Calculations on ScVAlAs (space group Pmn21) with PET-OMAD-S (machine-learned potential) yield a volume of 16.3 A^3/atom.